Ba2Ta7O8NS (space group P4/nmm, tetragonal) was studied in DFT (r2SCAN), where its shear modulus G equals 97 GPa and its modulus of elasticity in tension equals 242 GPa.